1. ordered TiSi0.5Ge0.5 (#12), (0 1 0)-oriented surface, 5.5 Å thick: PBE average nearest-neighbor distance 2.636 angstrom, slab thickness between the outermost nuclei 3.942 angstrom, min. internuclear distance 2.559 angstrom
2. FeB (#141), (1 1 0)-oriented surface, 5.1 Å thick: PBEsol average nearest-neighbor distance 1.918 angstrom, slab thickness between the outermost nuclei 4.072 angstrom, min. internuclear distance 1.766 angstrom
3. InTe (C2/m), (110) surface, 8.3 Å film: PBEsol average nearest-neighbor distance 2.903 angstrom, slab thickness between the outermost nuclei 7.519 angstrom, min. internuclear distance 2.888 angstrom
4. TaGeSi (#153), (0001)-oriented surface, 11.2 Å thick: PBE average nearest-neighbor distance 2.600 angstrom, slab thickness between the outermost nuclei 9.427 angstrom, min. internuclear distance 2.533 angstrom